Computed values

Formula; Space group; Method; Result
As3PPd4Sr2; P-4m2; r2SCAN; ρλ figure of merit along the worst transport axis 49.3 ×10⁻¹⁶ Ω m²
Ag6CaSc5; Immm; r2SCAN; ρλ figure of merit along the worst transport axis 14.5 ×10⁻¹⁶ Ω m²
MgSi2Th; I41/amd; r2SCAN; ρλ figure of merit along the worst transport axis 23.0 ×10⁻¹⁶ Ω m²
AuCaInY; P4mm; r2SCAN; ρλ figure of merit along the worst transport axis 23.3 ×10⁻¹⁶ Ω m²
ScPdIn2; I4/mmm; r2SCAN; ρλ figure of merit along the worst transport axis 12.9 ×10⁻¹⁶ Ω m²
CaRh3SiSn; P-6m2; r2SCAN; ρλ figure of merit along the worst transport axis 37.0 ×10⁻¹⁶ Ω m²
AgGa4Zn7; P-3m1; r2SCAN; ρλ figure of merit along the worst transport axis 15.1 ×10⁻¹⁶ Ω m²
Ti2WSn; P4/mmm; r2SCAN; ρλ figure of merit along the worst transport axis 18.1 ×10⁻¹⁶ Ω m²
Al2LaScZn2; P-3m1; r2SCAN; "ρλ figure of merit along the worst transport axis 36.3 ×10⁻¹⁶ Ω m²; transport spin polarization -12 %"
RhV2S6; C2/m; r2SCAN+rVV10; ρλ figure of merit along the worst transport axis 131 ×10⁻¹⁶ Ω m²
vanadium metal; P63/mmc; r2SCAN; ρλ figure of merit along the worst transport axis 29.0 ×10⁻¹⁶ Ω m²
La4SiZn3; P4/mmm; r2SCAN; ρλ figure of merit along the worst transport axis 28.4 ×10⁻¹⁶ Ω m²
Cu4La; I-4m2; r2SCAN; ρλ figure of merit along the worst transport axis 37.3 ×10⁻¹⁶ Ω m²
Ni9SbZn2; P4/mmm; r2SCAN; ρλ figure of merit along the worst transport axis 33.9 ×10⁻¹⁶ Ω m²
Eu3Pd2; R-3; r2SCAN; "ρλ figure of merit along the worst transport axis 38.4 ×10⁻¹⁶ Ω m²; transport spin polarization -30 %"
B6Fe2La; Immm; r2SCAN; ρλ figure of merit along the worst transport axis 32.9 ×10⁻¹⁶ Ω m²